Calculated properties

formula; space group; system; functional; remark; WF [eV]
tetragonal Hf2Zn(100) slab; I4/mmm, #139; 9.6 Å slab; HSE06 hybrid DFT; -; 3.56
monoclinic HfNi2Te3(001) slab; C2/m, #12; 21.3 Å slab; r2SCAN+rVV10; -; 4.74
hexagonal V2ZnN(10-10) slab; P6_3/mmc, #194; 12.4 Å slab; HISS; -; 4.14
VPdTe4; -; vanadium-site Cr (Cr_V) in a sheet, 1/6 substitution; HSE06 hybrid DFT; doubtful; 4.65
tetragonal BaAu2Si(110) slab; I4_1/amd, #141; 5.6 Å slab; DFT-LDA; -; 4.00
cubic HfAu2Zn(110) slab; Fm-3m, #225; 4.6 Å slab; r2SCAN+SOC; -; 4.45
hexagonal Sc6Sn2Si(10-10) slab; P-62m, #189; 19.9 Å slab; DFT-LDA; -; 3.79
tetragonal Fe6CoPt2Ni(110) slab; P4mm, #99; 5.8 Å slab; DFT (PBEsol); -; 4.97
Ti3WRu2; P4/mmm; (110) surface, 8.7 Å film; HSE06 hybrid DFT; -; 4.64
tetragonal Ca5Ag(101) slab; P4/mmm, #123; 11.0 Å slab; r2SCAN meta-GGA; -; 2.78
tetragonal Fe2PdNi(100) slab; I4/mmm, #139; 5.4 Å slab; rMS-RPBEl; -; 4.46
monoclinic La6SbBi5(010) slab; C2/m, #12; 13.9 Å slab; HSE06 hybrid DFT; -; 3.53
rhombohedral TaW6(10-10) slab; R-3, #148; 10.3 Å slab; DFT (PBEsol); -; 4.61
rhombohedral Ca4Ag2Ga(10-11) slab; R-3m, #166; 8.8 Å slab; DFT-LDA; -; 2.02
orthorhombic Ti5MnPt6(001) slab; Immm, #71; 11.8 Å slab; DFT (PBEsol); -; 4.46
Ba2Rh; P42/mnm; (101) surface, 7.7 Å film; r2SCAN+SOC; -; 1.98
Ir3Zn7; C2/m; (100) surface, 6.7 Å film; DFT-LDA; -; 4.34
Ni7In3; C2/m; (100) surface, 19.5 Å film; r2SCAN+rVV10; -; 4.43
hexagonal TiCoAl(10-10) slab; P6_3/mmc, #194; 10.8 Å slab; vdW-DF2; -; 3.25
tetragonal MgPtGa3(100) slab; I4mm, #107; 5.7 Å slab; WC; -; 4.05
orthorhombic HfCoSi3(100) slab; Cmmm, #65; 5.7 Å slab; r2SCAN+rVV10; -; 4.82
tetragonal MgY2Cu2(100) slab; P4/mbm, #127; 11.4 Å slab; HSE06 hybrid DFT; -; 3.13
tetragonal MgPd8(110) slab; I4/mmm, #139; 11.7 Å slab; HSE06 hybrid DFT; -; 5.06
trigonal CoNi4Cu3(11-20) slab; P3m1, #156; 6.2 Å slab; HSE06 hybrid DFT; doubtful; 4.24